DFT results

formula	system	method	remark	result
NF3 adsorbed on hydroxylated monoclinic ZrO2(-111), with 4.5 bridging OH per nm²	coverage 0.75 per nm², intact	r2SCAN+rVV10	at best metastable, as a reacted form is lower in r2SCAN+rVV10	net QTAIM charge of the adsorbate -0.02 e; adsorption-induced change in vacuum level, ΔE_vac -0.06 eV
CO on unpassivated, bare Rh(111)	coverage 1.01 per nm², intact	r2SCAN+rVV10	-	net QTAIM charge of the adsorbate -0.35 e; work function change upon adsorption 0.36 eV
CH2C adsorbed on Al-terminated theta-CuAl2(001)	-	rev-vdW-DF2	-	net atoms-in-molecules (AIM) charge of the adsorbate -1.79 e; ΔΦ upon adsorption (1 adsorbate per 1.46 nm²) -0.06 eV; highest-frequency harmonic mode of the adsorbate 3014 cm-1
Hf(NMe2)4 adsorbed on bare monoclinic HfO2(-111)	coverage 0.76 per nm², intact	r2SCAN+rVV10	-	net QTAIM charge of the adsorbate 0.09 e; adsorption-induced change in vacuum level, ΔE_vac -0.54 eV
MoF6 adsorbed on bare C54-TiSi2(001)	coverage 0.64 per nm², intact	r2SCAN+rVV10	partly dissociated, with a bond stretched by over 18%; the thin slab distorts; the surface is metastable, as it has a lower form; at best metastable, as a reacted form is lower in r2SCAN+rVV10; a bond of the surface opens	net QTAIM charge of the adsorbate -2.66 e; work function change upon adsorption 1.05 eV
SiClF2 adspecies on the Si termination of Mo5Si3(110)	-	rev-vdW-DF2	-	net atoms-in-molecules (AIM) charge of the adsorbate -0.38 e; ΔΦ upon adsorption (1 adsorbate per 1.01 nm²) 0.47 eV; highest-frequency harmonic mode of the adsorbate 838 cm-1
CCOH/Ru(10-11)	-	rev-vdW-DF2	-	net atoms-in-molecules (AIM) charge of the adsorbate -0.64 e; ΔΦ upon adsorption (1 adsorbate per 0.93 nm²) -0.19 eV; highest-frequency harmonic mode of the adsorbate 3578 cm-1
HCOO* on F-precovered Mo(110), 10.7 F nm⁻²	1.12 nm² cell	rev-vdW-DF2	the layer rearranges into a higher form than its reference, and a lower one may exist; the layer has a lower arrangement that the search missed	net atoms-in-molecules (AIM) charge of the adsorbate -1.10 e; adsorption-induced work function change 0.05 eV; highest-frequency harmonic mode of the adsorbate 3030 cm-1